a shorted capacitor of polar (Pca21) Hf0.5Zr0.5O2 (001) between W(110) electrodes, 8 cation planes thick, ordered alloy, bcc W strained to fit the film, abrupt single-domain model, polarization counted from cubic fluorite, with Ti in place of all the outermost cations at its top interface, polarized toward the top interface by LDA on r2SCAN+rVV10 geometries (remark: not checked against measurements) => out-of-plane electric field in the film (negative if it opposes the polarization) 1.5 MV/cm